Calculated properties

Zn₃Pt₄Ti₂ (No. 12) by DFT (r2SCAN) → absorption cross section per unit volume of a small sphere in water from 400 to 700 nm 11 μm²/μm³, absorption cross section per unit volume of a small sphere in water from 700 to 1350 nm 4.1 μm²/μm³
Zn₃Cu₂ (No. 74) by DFT (r2SCAN) → absorption cross section per unit volume of a small sphere in water from 400 to 700 nm 17 μm²/μm³, absorption cross section per unit volume of a small sphere in water from 700 to 1350 nm 2.1 μm²/μm³
Au₄Fe (No. 139) by DFT (r2SCAN) → absorption cross section per unit volume of a small sphere in water from 400 to 700 nm 22 μm²/μm³, absorption cross section per unit volume of a small sphere in water from 700 to 1350 nm 3.5 μm²/μm³
Ir₆TiMg₅ (No. 71) by DFT (r2SCAN) → absorption cross section per unit volume of a small sphere in water from 400 to 700 nm 17 μm²/μm³, absorption cross section per unit volume of a small sphere in water from 700 to 1350 nm 6.7 μm²/μm³
Al₃Y₂Si₂ (No. 12) by DFT (r2SCAN) → absorption cross section per unit volume of a small sphere in water from 400 to 700 nm 11 μm²/μm³, absorption cross section per unit volume of a small sphere in water from 700 to 1350 nm 4.2 μm²/μm³
CaBaGe₃ (No. 63) by DFT (r2SCAN) → absorption cross section per unit volume of a small sphere in water from 400 to 700 nm 14 μm²/μm³, absorption cross section per unit volume of a small sphere in water from 700 to 1350 nm 8.8 μm²/μm³
GaNiNb₄ (No. 124) by DFT (r2SCAN) → absorption cross section per unit volume of a small sphere in water from 400 to 700 nm 12 μm²/μm³, absorption cross section per unit volume of a small sphere in water from 700 to 1350 nm 3.5 μm²/μm³
Ag₅IrY₆ (No. 65) by DFT (r2SCAN) → absorption cross section per unit volume of a small sphere in water from 400 to 700 nm 29 μm²/μm³, absorption cross section per unit volume of a small sphere in water from 700 to 1350 nm 8.3 μm²/μm³
IrP₄ (No. 14) by DFT (r2SCAN) → absorption cross section per unit volume of a small sphere in water from 400 to 700 nm 6.5 μm²/μm³, absorption cross section per unit volume of a small sphere in water from 700 to 1350 nm 6.9 μm²/μm³
LaAu3In7 (R-3c) by DFT (r2SCAN) → absorption cross section per unit volume of a small sphere in water from 400 to 700 nm 11 μm²/μm³, absorption cross section per unit volume of a small sphere in water from 700 to 1350 nm 2.8 μm²/μm³
GaAgYLa (No. 216) by DFT (r2SCAN) → absorption cross section per unit volume of a small sphere in water from 400 to 700 nm 17 μm²/μm³, absorption cross section per unit volume of a small sphere in water from 700 to 1350 nm 5.6 μm²/μm³
PtRu₅Zr₆ (No. 71) by DFT (r2SCAN) → absorption cross section per unit volume of a small sphere in water from 400 to 700 nm 12 μm²/μm³, absorption cross section per unit volume of a small sphere in water from 700 to 1350 nm 5.5 μm²/μm³
Ru₃NbTa₂ (No. 123) by DFT (r2SCAN) → absorption cross section per unit volume of a small sphere in water from 400 to 700 nm 8.4 μm²/μm³, absorption cross section per unit volume of a small sphere in water from 700 to 1350 nm 4.2 μm²/μm³
Mg₄YLa₃ (No. 123) by DFT (r2SCAN) → absorption cross section per unit volume of a small sphere in water from 400 to 700 nm 20 μm²/μm³, absorption cross section per unit volume of a small sphere in water from 700 to 1350 nm 4.7 μm²/μm³
IrMg₂Ge₂ (No. 127) by DFT (r2SCAN) → absorption cross section per unit volume of a small sphere in water from 400 to 700 nm 12 μm²/μm³, absorption cross section per unit volume of a small sphere in water from 700 to 1350 nm 5.9 μm²/μm³
Pt₈LaCa₃ (No. 156) by DFT (r2SCAN) → absorption cross section per unit volume of a small sphere in water from 400 to 700 nm 16 μm²/μm³, absorption cross section per unit volume of a small sphere in water from 700 to 1350 nm 4.6 μm²/μm³
Al₄Pt₃NiLa₂ (No. 115) by DFT (r2SCAN) → absorption cross section per unit volume of a small sphere in water from 400 to 700 nm 24 μm²/μm³, absorption cross section per unit volume of a small sphere in water from 700 to 1350 nm 6.1 μm²/μm³
Pt₁₄PdGe (No. 65) by DFT (r2SCAN) → absorption cross section per unit volume of a small sphere in water from 400 to 700 nm 14 μm²/μm³, absorption cross section per unit volume of a small sphere in water from 700 to 1350 nm 2.0 μm²/μm³
AuCu₂Ni (No. 119) by DFT (r2SCAN) → absorption cross section per unit volume of a small sphere in water from 400 to 700 nm 18 μm²/μm³, absorption cross section per unit volume of a small sphere in water from 700 to 1350 nm 5.0 μm²/μm³
B33 TiNi (Cmcm) by DFT (r2SCAN) → absorption cross section per unit volume of a small sphere in water from 400 to 700 nm 11 μm²/μm³, absorption cross section per unit volume of a small sphere in water from 700 to 1350 nm 4.3 μm²/μm³
Pd₃CaO₄ (No. 223) by DFT (r2SCAN) → absorption cross section per unit volume of a small sphere in water from 400 to 700 nm 18 μm²/μm³, absorption cross section per unit volume of a small sphere in water from 700 to 1350 nm 4.8 μm²/μm³
RuSb₂Te (No. 71) by r2SCAN+rVV10 → absorption cross section per unit volume of a small sphere in water from 400 to 700 nm 6.7 μm²/μm³, absorption cross section per unit volume of a small sphere in water from 700 to 1350 nm 1.9 μm²/μm³
Ba4NiZn3 (Pmm2) by DFT (r2SCAN) → absorption cross section per unit volume of a small sphere in water from 400 to 700 nm 36 μm²/μm³, absorption cross section per unit volume of a small sphere in water from 700 to 1350 nm 7.3 μm²/μm³
NiMgB₄ (No. 55) by DFT (r2SCAN) → absorption cross section per unit volume of a small sphere in water from 400 to 700 nm 15 μm²/μm³, absorption cross section per unit volume of a small sphere in water from 700 to 1350 nm 8.1 μm²/μm³
RhLa₅Te₄ (No. 139) by r2SCAN+rVV10 → absorption cross section per unit volume of a small sphere in water from 400 to 700 nm 11 μm²/μm³, absorption cross section per unit volume of a small sphere in water from 700 to 1350 nm 16 μm²/μm³
Zn₉Pd₃Y (No. 12) by DFT (r2SCAN) → absorption cross section per unit volume of a small sphere in water from 400 to 700 nm 24 μm²/μm³, absorption cross section per unit volume of a small sphere in water from 700 to 1350 nm 2.9 μm²/μm³
Pd₈SiTe₂ (No. 12) by DFT (r2SCAN) → absorption cross section per unit volume of a small sphere in water from 400 to 700 nm 19 μm²/μm³, absorption cross section per unit volume of a small sphere in water from 700 to 1350 nm 5.5 μm²/μm³
CaIrGa6 (P4/mmm) by DFT (r2SCAN) → absorption cross section per unit volume of a small sphere in water from 400 to 700 nm 16 μm²/μm³, absorption cross section per unit volume of a small sphere in water from 700 to 1350 nm 4.9 μm²/μm³
SnAuDy (No. 186) by DFT (r2SCAN) → absorption cross section per unit volume of a small sphere in water from 400 to 700 nm 10 μm²/μm³, absorption cross section per unit volume of a small sphere in water from 700 to 1350 nm 2.5 μm²/μm³
Ir₂Rh₄Zr₂B (No. 139) by DFT (r2SCAN) → absorption cross section per unit volume of a small sphere in water from 400 to 700 nm 7.5 μm²/μm³, absorption cross section per unit volume of a small sphere in water from 700 to 1350 nm 5.3 μm²/μm³
In₂Pt₂Y (No. 129) by DFT (r2SCAN) → absorption cross section per unit volume of a small sphere in water from 400 to 700 nm 22 μm²/μm³, absorption cross section per unit volume of a small sphere in water from 700 to 1350 nm 5.1 μm²/μm³
GaLi₂Rb₃F₉ (No. 164) by DFT (r2SCAN) → absorption cross section per unit volume of a small sphere in water from 400 to 700 nm 0.11 μm²/μm³, absorption cross section per unit volume of a small sphere in water from 700 to 1350 nm 3.1 μm²/μm³